compound; symmetry; functional; calculated direct gap Eg^dir [eV]; calculated Eg^SOC [eV]
CdInPSe; R3m, No. 160; HSE; 1.36; 1.29